Calculated properties

[harmonic transition-state theory on r2SCAN+rVV10//rev-vdW-DF2] cleavage of adsorbed SiClI into adsorbed SiI and one Cl adatom on the Si-terminated (021) face of TiSi₂ in the C49 structure (lattice constants ordered a < c < b) (remark: the same calculation in rev-vdW-DF2 missed its lab check on barriers; the saddle has no imaginary mode on a rigid slab; the surface itself rearranges): decadic logarithm of the forward rate coefficient in s⁻¹ at 200 °C = 9.6, decadic logarithm of the forward rate coefficient in s⁻¹ at 300 °C = 10.1, decadic logarithm of the forward rate coefficient in s⁻¹ at 400 °C = 10.4, 300 °C reverse rate constant per site at unit coverages, log10(k/s⁻¹) = 3.6
[harmonic transition-state theory on r2SCAN+rVV10//rev-vdW-DF2] AlI* dissociation to Al* and I* on the Cu(111) surface (remark: the same calculation in rev-vdW-DF2 missed its lab check on barriers; an earlier saddle may be higher): decadic logarithm of the forward rate coefficient in s⁻¹ at 200 °C = 10.0, decadic logarithm of the forward rate coefficient in s⁻¹ at 300 °C = 10.5, decadic logarithm of the forward rate coefficient in s⁻¹ at 400 °C = 10.8, 300 °C reverse rate constant per site at unit coverages, log10(k/s⁻¹) = 11.6, base-10 logarithm of the reactive sticking coefficient at 300 °C = 0.0
[harmonic transition-state theory on r2SCAN+rVV10//rev-vdW-DF2] reaction Ru(C6H6)(chd)* → Ru(cyclo[CH2CHCHCHCHCH])(C6H6)* + H* on Ru(0001) precovered with 3.8 NH per nm², 1.59 nm² cell, chd: 1,3-cyclohexadiene (remark: the same calculation in rev-vdW-DF2 missed its lab check on clean surfaces' barriers; may be too fast, as any rise to the separated fragments isn't counted): decadic logarithm of the forward rate coefficient in s⁻¹ at 200 °C = -0.1, decadic logarithm of the forward rate coefficient in s⁻¹ at 300 °C = 2.1, decadic logarithm of the forward rate coefficient in s⁻¹ at 400 °C = 3.7
[harmonic transition-state theory on RPBE//rev-vdW-DF2] the reaction AlBr2Cl* → AlBr2* + Cl* on Al-terminated Al3Ti(110): decadic logarithm of the forward rate coefficient in s⁻¹ at 200 °C = 10.7, decadic logarithm of the forward rate coefficient in s⁻¹ at 300 °C = 11.1, decadic logarithm of the forward rate coefficient in s⁻¹ at 400 °C = 11.3, 300 °C reverse rate constant per site at unit coverages, log10(k/s⁻¹) = 11.2, base-10 logarithm of the reactive sticking coefficient at 300 °C = 0.0
[harmonic transition-state theory on r2SCAN+rVV10//rev-vdW-DF2] elementary step Al(CH₃)₂BrCl* + * → Al(CH₃)₂Cl* + Br* on Al₃Ta(110) with Al termination (remark: the same calculation in rev-vdW-DF2 missed its lab check on barriers): decadic logarithm of the forward rate coefficient in s⁻¹ at 200 °C = 6.1, decadic logarithm of the forward rate coefficient in s⁻¹ at 300 °C = 7.3, decadic logarithm of the forward rate coefficient in s⁻¹ at 400 °C = 8.1, 300 °C reverse rate constant per site at unit coverages, log10(k/s⁻¹) = 4.2
[harmonic transition-state theory on optB88-vdW//rev-vdW-DF2] the reaction N2* → 2 N* on Rh(211) (remark: the same calculation in rev-vdW-DF2 missed its lab check on barriers): decadic logarithm of the forward rate coefficient in s⁻¹ at 200 °C = -2.0, decadic logarithm of the forward rate coefficient in s⁻¹ at 300 °C = 0.3, decadic logarithm of the forward rate coefficient in s⁻¹ at 400 °C = 1.9, 300 °C reverse rate constant per site at unit coverages, log10(k/s⁻¹) = -1.0, base-10 logarithm of the reactive sticking coefficient at 300 °C = -7.9
[harmonic transition-state theory on optB88-vdW//rev-vdW-DF2] reaction Ru(tmm)(CO)3* → Ru(CH2C(CH)CH2)(CO)3* + H* on Al-terminated RuAl(100), tmm: trimethylenemethane (remark: the same calculation in rev-vdW-DF2 missed its lab check on barriers): decadic logarithm of the forward rate coefficient in s⁻¹ at 200 °C = 0.4, decadic logarithm of the forward rate coefficient in s⁻¹ at 300 °C = 2.6, decadic logarithm of the forward rate coefficient in s⁻¹ at 400 °C = 4.1, 300 °C reverse rate constant per site at unit coverages, log10(k/s⁻¹) = -9.8, base-10 logarithm of the reactive sticking coefficient at 300 °C = -0.6
[harmonic transition-state theory on optB88-vdW//rev-vdW-DF2] reaction Mo(PhEt)* + O* → Mo(cyclo[C(CHCH3)CHCHCHCHCH])* + OH* on Mo(110), PhEt: ethylbenzene (remark: the same calculation in rev-vdW-DF2 missed its lab check on barriers): log10 of the forward rate constant in site⁻¹ s⁻¹ at 200 °C and unit coverages = 0.2, log10 of the forward rate constant in site⁻¹ s⁻¹ at 300 °C and unit coverages = 2.4, log10 of the forward rate constant in site⁻¹ s⁻¹ at 400 °C and unit coverages = 3.9, 300 °C reverse rate constant per site at unit coverages, log10(k/s⁻¹) = 8.8